Computed values

## bismuth interstitial in amorphous Al₂O₃, net charge +2, mean of per-cell minimum-energy sites
DFT (r2SCAN) results
remark: this method missed its lab check; a learned potential made the glass
distance between Bi and the closest atom: 2.21 Å

## Si (silicon) (space group Fd3̄m, no. 227), Bi dopant on the Si lattice site at the Shockley partial with 90° between its line and Burgers vector, Burgers vector 1/6⟨112⟩, line along ⟨110⟩, glide plane (111), core structure: glide set, with the double-period reconstruction, one defect per 15.4 Å of line
DFT (r2SCAN) results
nearest-neighbor distance of Bi at the dislocation core, charge state +1: 2.65 Å
Löwdin charge on Bi at the dislocation core in charge state +1: 0.28 e
distance of the lowest-energy site from the dislocation core centre, charge state +1: 4.1 Å
excess Voronoi volume, in the undecorated dislocation core, of the lowest-energy site for defect charge +1: 6.6 %

## one extra Bi atom in 7% F fluorosilicate glass (SiOF), net charge +2, mean of per-cell minimum-energy sites
DFT (r2SCAN) results
remark: this method missed its lab check; the glass is a bond-switching model
distance between Bi and the closest atom: 2.42 Å

## single Bi atom inserted into an organosilicate glass network (SiCOH) with a 2:3 ratio of methyl groups to Si atoms, net charge -1, mean of per-cell minimum-energy sites
DFT (r2SCAN) results
remark: this method missed its lab check; the glass is a bond-switching model
distance between Bi and the closest atom: 2.31 Å

## Bi interstitial in hydrogenated amorphous silicon carbonitride (a-SiCN:H, 39 at.% H), net charge -1, mean of per-cell minimum-energy sites
DFT (r2SCAN) results
remark: this method missed its lab check; the glass is a bond-switching model
distance between Bi and the closest atom: 2.31 Å

## Ir (iridium) (space group Fm3̄m, no. 225), substitutional Bi on the Ir site at the 1/2⟨110⟩ edge dislocation, b = 1/2⟨110⟩, line direction ⟨112⟩, slip plane (111), defect spacing of 9.4 Å along the line
DFT-PBEsol results
nearest-neighbor distance of Bi in the bulk: 2.77 Å
Löwdin charge of Bi in the bulk: 0.10 e